DFT results

Calculations on Ba2TiO4 (dibarium titanate) in I4/mmm with HSE06 yield a computed smallest valence-to-conduction band separation at the same k-point of 3.48 eV.
With r²SCAN+rVV10, we obtain for a (0 1 0)-oriented surface of CdSeO3 (cadmium selenite) in Pnma a surface energy σ of 0.7 J/m².
With r2SCAN, we obtain for YIrZn2 in Cmcm a formation energy of -0.6 eV atom⁻¹.
With r2SCAN, we obtain for Sr7CuTi6Ir2O24 in Cm (remark: the magnetic order is undecided) a maximum on-site magnetic moment of 0.56 Bohr magnetons, a saturation magnetization of 0.07 T, a Fermi-level spin polarization magnitude of 91 % and an energy change from FM to the most stable non-FM ordering of -1 meV per magnetic atom.
Calculations on KPd4Se2 in Cmmm with r2SCAN yield a calculated density of 7.17 g/cc, a ΔE vs. competing phases of 29 meV atom⁻¹ and a Fermi-level density of states of 0.75 per eV per atom.
Calculations on Ru2VIn in Fm-3m with r2SCAN yield a V/N of 15 A^3/atom.
Calculations on Ni3Se8 in R-3 with PBEsol yield a shear modulus of elasticity of 41 GPa and a tensile modulus of 104 GPa.
Calculations on the (1 1 1) Sr3CuZr4(AsO4)8 surface in P1 with PBEsol yield a surface energy σ of 0.4 J/m².
Calculations on Ag3SbSe4 in I-42m with r²SCAN+rVV10 yield a net magnetic moment μ of 0.0 μ_B/atom.
With DD-r²SCANH with spin-orbit coupling, we obtain for CsLa2CuSe4 in Cmcm a bandgap difference (lowest direct − fundamental, DD-r2SCANH) of 0.05 eV.
Calculations on the (1 0 0) Sc3AuN surface in Imma with r2SCAN yield a surface energy σ of 1.7 J/m².
With r2SCAN, we obtain for Ti2Ta2NbC5 in R3m a calculated density of 9.41 g/cc, a ΔE vs. competing phases of 40 meV atom⁻¹, an atomization energy per atom of 7.77 eV atom⁻¹ and a Fermi-level density of states of 0.29 per eV per atom.
With r²SCAN+rVV10, we obtain for Eu3Bi2S4F4 in I4/mmm a formation energy of -2.5 eV atom⁻¹.
Calculations on Y4ThN5 in I4/m with r²SCAN+rVV10 yield a compression modulus of 175 GPa.
Calculations on SmCu2Ge2 in I4/mmm with r2SCAN yield a degree of elongation of the equilibrium particle shape of 1, a flatness of the equilibrium crystal habit of 1.384, a Wulff area fraction of the main facet family of 69 %, a weighted surface energy γ̄ (Wulff shape) of 1.15 J/m², a 5 nm particle formation energy of -0.422 eV atom⁻¹ and a sphericity (Wulff construction) of 0.90.
Calculations on the (0001) Zr5Si3B surface in P63/mcm with r2SCAN yield a surface energy σ of 1.9 J/m².
With LDA, we obtain for SrIr2Ge2 in I4/mmm a V/N of 18 A^3/atom.
With the study of a defect in HSE06 (with r²SCAN's lattice and size correction), we obtain for H_O in HfZrO4 (hafnium zirconate) in P-1 a HSE06 donor ionization energy of 0.35 eV, a HSE06 acceptor ionisation energy of the defect, measured from the top of the valence band of 5.19 eV and a deepest defect level from the nearest band edge (HSE06) of 0.35 eV.
With r2SCAN, we obtain for A15 Mo3Sn in Pm-3n a compression modulus of 231 GPa.
With r²SCAN+rVV10, we obtain for a (1 0 2)-oriented surface of LaSb (lanthanum monoantimonide) in P4/mmm a WF of 3.3 eV.
Calculations on the (130) surface of RbYZnTe3 in Cmcm with r2SCAN (remark: perhaps lowered by a distortion) yield a surface energy σ of 0.3 J/m².
With r2SCAN, we obtain for the (110) surface of Ta5W4 in I4/mmm a surface energy σ of 2.9 J/m².
With r2SCAN, we obtain for neutral V_Zn in ZnBeTe2 in I-42d a change in total cell magnetization due to one vacancy of 0.00 Bohr magnetons.
With r2SCAN, we obtain for ScPd2Zn in I4/mmm a formation energy of -0.8 eV atom⁻¹.
With r²SCAN+rVV10, we obtain for As16S17 in P2 a V/N of 26 A^3/atom.
With HSE06, as a correction to r²SCAN+rVV10, we obtain for the (0 1 0) CsTbZnSe3 surface in Cmcm (remark: 4f levels left out) an ionization energy (HSE06) of 3.39 eV and a depth of the HSE06 conduction band edge below the vacuum level at the most stable surface of 0.41 eV.
Calculations on La8Pt17Sb14 in I4cm with r2SCAN yield a computed band-gap energy of 0.0 eV.
With r2SCAN, we obtain for the (1 1 0) LuNiSi2 surface in Cmcm (ISPIN = 1) a surface energy σ of 1.6 J/m².
Calculations on the (1 1 2) Li2(BF4)F surface in I41/amd with r2SCAN yield a surface energy σ of 0.3 J/m².
With r2SCAN, we obtain for LiIrCu in C2/m a computed band-gap energy of 0.0 eV.
Calculations on Cs2BH4 in P21/m with r²SCAN+rVV10 yield a compression modulus of 5 GPa.
Calculations on the (11-22) surface of Ti5Sn3 in P63/mcm with LDA yield a WF of 4.2 eV.